Computed values

## monoclinic CdHg2Zn3S6 (Cm)
MACE-MPA-0 (machine-learned potential) results
bulk modulus: 57 GPa

## tetragonal WGeSi (I4mm)
SevenNet-l3i5 (machine-learned potential) results
bulk modulus: 216 GPa

## monoclinic Ga3AlP2SbAs (Pm), 2 + 2 superlattice
PET-OMat-S (machine-learned potential) results
bulk modulus: 62 GPa

## tetragonal rutile tin dioxide
PBE results
bulk modulus: 176 GPa
experiment: bulk modulus 200 GPa (cassiterite, isothermal)

## 1T-hafnium diselenide
PBE+D3(BJ) results
bulk modulus: 38 GPa

## orthorhombic Li2VSeS (Cmm2), 2 + 2 superlattice
SevenNet-l3i5 (machine-learned potential) results
bulk modulus: 40 GPa

## orthorhombic MgZnSe2 (Pca21), 2 + 2 superlattice
PET-OMat-S (machine-learned potential) results
bulk modulus: 49 GPa

## trigonal TiWSeS (P3m1)
PBE results
bulk modulus: 157 GPa

## ScVSiGe (Pm), 1 + 1 superlattice
PET-OMAD-S (machine-learned potential) results
bulk modulus: 127 GPa

## tetragonal Mg2ZnCdTe4 (P-4m2), 1 + 1 superlattice
PBEsol results
bulk modulus: 41 GPa

## CuAu-ordered InGaSb2 (P-4m2), 1 + 1 superlattice
optB86b-vdW results
bulk modulus: 43 GPa

## orthorhombic Fe2Co2PdPtNi2 (Pmmm), 1 + 1 superlattice
PET-OMat-S (machine-learned potential) results
bulk modulus: 181 GPa

## trigonal Co2PdPtNi2 (P3m1), 1 + 1 superlattice
EAM (force field) results
bulk modulus: 174 GPa

## monoclinic PtNiGeSi (Pm)
MACE-MPA-0 (machine-learned potential) results
bulk modulus: 152 GPa

## BeBrCl (Pccm), 2 + 2 superlattice
PBE+D3(BJ) results
bulk modulus: 11 GPa

## monoclinic Co4AgAuZn2 (P2/m), 1 + 1 superlattice
PET-OMat-S (machine-learned potential) results
bulk modulus: 137 GPa

## trigonal AlInGa2Sb4 (P3m1), 1 + 1 superlattice
MACE-MPA-0 (machine-learned potential) results
bulk modulus: 47 GPa

## tetragonal Cs2SnGeBr6 (P4/mmm), 1 + 1 superlattice
PET-MAD-S 1.6 (machine-learned potential) results
bulk modulus: 22 GPa

## Sc2Ta2AuAg (Cm)
SevenNet-0 (machine-learned potential) results
bulk modulus: 117 GPa

## PdPtGeSi (Pmc21), 1 + 1 superlattice
MACE-MPA-0 (machine-learned potential) results
bulk modulus: 146 GPa

## ZnTiCSe (Pmm2)
PET-MAD-S 1.6 (machine-learned potential) results
bulk modulus: 94 GPa

## VCrS4 (P2221), 2 + 2 superlattice
MACE-MPA-0 (machine-learned potential) results
bulk modulus: 18 GPa

## orthorhombic Li2MgAg (Pmma), 2 + 2 superlattice
SevenNet-0 (machine-learned potential) results
bulk modulus: 32 GPa